Calculated properties

Si3O4F4 (I4/mcm) was studied in r2SCAN, where its volume equals 16 Å³ per atom.
Within r2SCAN, HfTaCo4Al2 (R-3m) is found to have a magnetic moment of 0.4 μB per atom.
Y2Co2In (Cmmm) was studied in r2SCAN, where its formation energy equals -0.3 eV per atom.
Li2Mg3Sn2 (Ibam) was studied in r2SCAN, where its volume equals 22 Å³ per atom.
Within PBE, RhPd2Pt6 (Immm) is found to have an energy above competing phases of 16 meV/atom.
Within r2SCAN, Cu2ZnGa2S5 (C2221) (no spin) is found to have a volume of 19 Å³ per atom.
ordered TaTe0.5Se1.5 (R3m) was studied in optB86b-vdW (remark: the magnetic order is undecided), where its largest atomic moment equals 0.12 μB, its magnetisation equals 0.03 T, its size of the spin polarisation at Fermi level equals 0.0 % and its lead of parallel spins over the best other order equals 0.0 meV per magnetic atom.
Bi2Ge2TeSe4 (P-3m1) was studied in r²SCAN+D4, where its volume equals 27 Å³ per atom.
Na4Al2Si4O13 (I-42m) was studied in r2SCAN, where its density equals 2.38 g/cm³, its energy above competing phases equals 96 meV/atom and its cohesive energy equals 5.70 eV/atom.
Within r²SCAN+rVV10, K3BeF5 (I4/mcm) is found to have a formation energy of -3.3 eV per atom.
ordered W0.5Mo0.5Se2 (Pmma) was studied in r²SCAN+rVV10, where its formation energy equals -0.7 eV per atom.
vanadium(III) phosphate (Pmn2_1) was studied in r²SCAN+rVV10, where its density equals 3.95 g/cm³, its energy above competing phases equals 60 meV/atom and its cohesive energy equals 5.85 eV/atom.